First-principles data

HF/trifluoroacetic acid at 230 °C and 1000 Pa
functional: B3LYP-D3(BJ) saddle energies with OrbMol vibrations in Eyring rates
remark: the pressure is the additive's, beside 1,000 Pa of HF
helper's share of the nitride's rate: 0.89
log10 of the selectivity for nitride: 4.06

HF with O=C(O)C(F)Cl, 230 °C, 5000 Pa
functional: B3LYP-D3(BJ) saddle energies with OrbMol vibrations in Eyring rates
remark: the pressure is the additive's, beside 1,000 Pa of HF
helper's share of the nitride's rate: 0.95
log10 of the selectivity for nitride: 4.37